First-principles data

1. SrZnSb2 in I4/mmm: r2SCAN+rVV10 absorption of a small sphere in water (400 to 700 nm) 8.3 μm²/μm³, absorption of a small sphere in water (700 to 1350 nm) 11 μm²/μm³
2. Cs$_2$Gd$_2$Bi$_2$S in I4/mmm, No. 139: r2SCAN+rVV10 absorption of a small sphere in water (400 to 700 nm) 13 μm²/μm³, absorption of a small sphere in water (700 to 1350 nm) 3.6 μm²/μm³
3. BaLa$_3$Mg$_4$ in Pmmm, No. 47: DFT-r2SCAN absorption of a small sphere in water (400 to 700 nm) 23 μm²/μm³, absorption of a small sphere in water (700 to 1350 nm) 5.9 μm²/μm³
4. La$_2$RuAuIn in P2$_1$/m, No. 11: DFT-r2SCAN absorption of a small sphere in water (400 to 700 nm) 15 μm²/μm³, absorption of a small sphere in water (700 to 1350 nm) 4.9 μm²/μm³